Simulation summary

[binary-encounter-Bethe (BEB) theory on Hartree-Fock orbitals with an ωB97M-V threshold] gaseous GaF(OH), name: fluoro(hydroxo)gallium (remark: this method missed its lab check): peak total electron-impact ionization cross section = 5.42 Å²
[binary-encounter-Bethe (BEB) theory on G0W0 levels//ωB97X-D3(BJ)] gaseous WCl5(py), name: pentachloro(pyridine)tungsten (remark: not checked against measurements): peak total electron-impact ionization cross section = 36.0 Å², electron energy at the peak of the ionization cross section = 70 eV
[binary-encounter-Bethe (BEB) theory on G0W0 levels//ωB97X-D3(BJ)] gaseous TiCl2(NH2)2, name: diamidodichlorotitanium (remark: not checked against measurements): peak total electron-impact ionization cross section = 16.3 Å², electron energy at the peak of the ionization cross section = 72 eV
[binary-encounter-Bethe (BEB) theory on G0W0 levels//ωB97X-D3(BJ)] gaseous AlH(AsH3), name: (arsine)hydridoaluminium (remark: this method missed its lab check): peak total electron-impact ionization cross section = 10.7 Å²